Simulation summary

1. NbBiBaO₆ (space group #163): r²SCAN shortest Nb–O distance 2.00 Å, shortest Bi–O distance 2.10 Å, shortest Ba–O distance 2.74 Å
2. Ir7Sn4B3 (space group P63/m): r²SCAN imaginary part of the interband dielectric function at 3 eV 13, imaginary part of the interband dielectric function at 5 eV 13